Ta2Nb2GeSi (space group P4mm) was studied in PBEsol+DMFT, where its largest lasting magnetic moment of any d shell in the paramagnetic regime equals 0.055 μ_B, its largest unscreened (instantaneous) d-shell local moment equals 1.701 μ_B and its quasiparticle mass enhancement equals 1.032. TaWV2S8 (space group Pmm2) (+2.4% (010) biaxial strain) was studied in PBEsol+DMFT, where its largest lasting magnetic moment of any d shell in the paramagnetic regime equals 0.924 μ_B, its largest unscreened (instantaneous) d-shell local moment equals 1.960 μ_B and its quasiparticle mass enhancement equals 1.656. Zr4WCr (space group P4/mmm) (fixed Ta4WCr cell) was studied in PBEsol+DMFT, where its largest lasting magnetic moment of any d shell in the paramagnetic regime equals 0.973 μ_B, its largest unscreened (instantaneous) d-shell local moment equals 2.180 μ_B and its quasiparticle mass enhancement equals 1.322. Within PBEsol+DMFT, Hf2TiCoV4Ge4 (space group Amm2) is found to have a largest lasting magnetic moment of any d shell in the paramagnetic regime of 0.430 μ_B, a largest unscreened (instantaneous) d-shell local moment of 1.851 μ_B and a quasiparticle mass enhancement of 1.349. MnRhTe (space group F-43m) was studied in PBEsol+DMFT, where its largest lasting magnetic moment of any d shell in the paramagnetic regime equals 3.892 μ_B and its largest unscreened (instantaneous) d-shell local moment equals 3.992 μ_B. CrC (space group Fm-3m) (+1.6% (110) biaxial strain, out-of-plane dimension fixed) was studied in PBEsol+DMFT, where its largest lasting magnetic moment of any d shell in the paramagnetic regime equals 0.819 μ_B, its largest unscreened (instantaneous) d-shell local moment equals 2.068 μ_B and its quasiparticle mass enhancement equals 1.893. Within PBEsol+DMFT, GaNbO4 (space group P2/c) is found to have a largest lasting magnetic moment of any d shell in the paramagnetic regime of 0.051 μ_B and a largest unscreened (instantaneous) d-shell local moment of 1.350 μ_B. NiIn (space group P63/mmc) was studied in PBEsol+DMFT, where its largest lasting magnetic moment of any d shell in the paramagnetic regime equals 0.051 μ_B, its largest unscreened (instantaneous) d-shell local moment equals 0.966 μ_B and its quasiparticle mass enhancement equals 1.248. Within PBEsol+DMFT, LaCo2Al (space group R-3m) is found to have a largest lasting magnetic moment of any d shell in the paramagnetic regime of 0.485 μ_B, a largest unscreened (instantaneous) d-shell local moment of 1.480 μ_B and a quasiparticle mass enhancement of 1.666. V2Ni2GeSi (space group P4mm) was studied in PBEsol+DMFT, where its largest lasting magnetic moment of any d shell in the paramagnetic regime equals 0.406 μ_B, its largest unscreened (instantaneous) d-shell local moment equals 1.952 μ_B and its quasiparticle mass enhancement equals 1.412. FeNi5 (space group P-6m2) was studied in PBEsol+DMFT, where its largest lasting magnetic moment of any d shell in the paramagnetic regime equals 1.961 μ_B and its largest unscreened (instantaneous) d-shell local moment equals 2.453 μ_B. Within PBEsol+DMFT, Ta3Ni (space group Pm-3n) is found to have a largest lasting magnetic moment of any d shell in the paramagnetic regime of 0.068 μ_B, a largest unscreened (instantaneous) d-shell local moment of 1.092 μ_B and a quasiparticle mass enhancement of 1.075.